amorphous InGaZnO4, O atom (bonded to 1 In, 1 Ga and 1 Zn; 3.63 Å from the defect) at an O vacancy (charge 0; the missing O was bonded to 2 In and 2 Zn; nearest metals In at 1.4 Å, Zn at 1.8 Å, In at 2.4 Å, Zn at 2.8 Å and In at 3.8 Å)
functional: DFT-r2SCAN
remark: such values missed their lab check; a learned potential made the glass
C_Q (e²qQ/h) of ¹⁷O: 4.85 MHz
EFG asymmetry parameter η: 0.78